| Formula | Symmetry | Functional | Remark | Result |
|---|---|---|---|---|
| tetragonal ordered Hg0.2Mg0.8S | I-4m2 | PET-MAD-S 1.6+D3(BJ) (machine-learned potential) | without LO-TO splitting | highest-frequency Γ mode without LO–TO splitting 408 cm^-1 |
| tetragonal Ti2Mo2Ru intermetallic | I4/mmm | PET-OMat-S (machine-learned potential) | - | modulus of rigidity (Hill average) 89.49 GPa; modulus of elasticity (Hill average) 233.9 GPa; elastic stiffness c11 355.8 GPa; elastic stiffness c12 126.5 GPa; elastic stiffness c13 125.7 GPa; elastic stiffness c33 349.4 GPa |